DFT-HSE06 predicts that the N_O–N_O center in alpha-Al2O3 in R-3c (charge -1, spin 1/2, about C1 symmetry, nucleus: Al with 2 N at 1.84 to 1.99 Å and 4 O at 1.87 to 2.09 Å, 1.99 Å from the atom with the most spin) (remark: the sign means little, as η is near 1) has a ²⁷Al quadrupolar coupling constant of -9.26 MHz and an asymmetry parameter η of 0.94.